Computed values

Task: estimate the r²SCAN+rVV10 result for Ba3CeMnS6 in R-3c.
Answer: local magnetic moment on Ce 0.33 μB and local magnetic moment on Mn 4.22 μB

Q: What does DFT-r2SCAN give for Ca4Sn2N in I41/amd?
A: The ħω_p is 1.92 eV, the √⟨v_F²⟩ is 2.69 ×10⁵ m/s, the electrical resistivity times electron MFP is 40.1 ×10⁻¹⁶ Ω m², the minimum plasma energy ħω_p is 1.78 eV, the maximum plasma frequency is 2.16 eV and the product of resistivity and electron mean free path along the most favourable axis is 32.7 ×10⁻¹⁶ Ω m².